* Co (P6_3/mmc), unsupported (0001) film with a thickness of 1.19 nm, made, 6 atomic layers thick, top surface covered by an ordered hydrogen overlayer at 9.6 atoms nm⁻²: PBEsol H height above the topmost atom of the film 0.94 Å, shortest H(ads)–Co interatomic distance 1.69 Å